First-principles data

ωB97M-V/SMD//B3LYP-D4 predicts that the wet-etch reaction in which aqueous NH2O⁻ breaks the Ge-Ge bond of germanium modeled as a GeH(GeH3)(OH)-GeH3 cluster (3 further explicit waters, etchant at 1 mol/L, associative path) (remark: this method missed its lab check; the change with temperature is unreliable; ωB97M-V's barriers for Ge and SiGe are far above those from measured etch rates) has a Gibbs energy barrier at 80 °C (largest rise from the reactants or any minimum reached first) of 82.2 kJ/mol and a log10 of the Eyring rate per bond in s⁻¹ (80 °C, 1 mol/L of etchant) of 0.7.